Crystal	Case	Method	Remark	Result
Ru(0001), with a quarter layer of O in hcp hollows (2×2)	surface Ru atom (bonded to H and 9 Ru, and to B of the adsorbate; 1.2 Å below the adsorbate-free surface's top heavy atom; one of 2 alike) beside reacted BH3 (split into BH2 (on O and Ru) and H (on Ru)), coverage 0.99 per nm²	r2SCAN ΔSCF on r2SCAN+rVV10 geometries	its lab check passed, but had no case like this; other products may be lower	Ru 3d5/2 BE (vs. EF, one-point calibration to experiment) 279.73 eV; Ru 3d5/2 binding energy shift relative to the substrate peak -0.26 eV; Ru 3d5/2 initial-state shift vs. the substrate line -0.30 eV; final-state (screening) contribution to the Ru 3d5/2 binding energy shift from the substrate line 0.04 eV
bare RuAl (110) substrate	surface Ru atom (bonded to 6 Al and 4 Ru, and to Al of the adsorbate; level with the adsorbate-free surface's top heavy atom) beside reacted AlMe2(OiPr) (split into C4H10AlO (on Al and Ru) and CH3 (on Ru)), coverage 1.00 per nm²	RPBE ΔSCF on r2SCAN+rVV10 geometries	its lab check passed, but had no case like this; its calibration, in a metal, may not carry over; other products may be lower	Ru 3d5/2 BE (vs. EF, one-point calibration to experiment) 278.59 eV